Simulation summary

With r2SCAN on HSE06 geometries, we obtain for a Si–vacancy defect pair (Si_As–Va_Ga) in cubic gallium arsenide (spin-1/2 center with charge -1, near-Cs symmetry) (remark: this charge is never the stable one) a N↑ − N↓ summed over all As atoms of 0.85 electrons, a N↑ − N↓ summed over all Ga atoms of 0.15 electrons and a N↑ − N↓ summed over all Si atoms of 0.00 electrons.